Computed values

Co16Ir4AlTi3 (space group P-43m, #215)
functional: revTPSS
remark: doubtful
density of states within about 0.4 eV of the Fermi level: 1.155 states/eV per atom
spin polarisation near the Fermi level: -57.49 %
largest spin moment on one atom: 1.593 μB

Sr2ZnAsBi (space group Cmc2_1, #36), Sn at the Bi position, 1 in 6
functional: PBEsol
calculated gap between filled and empty levels: 0.000 eV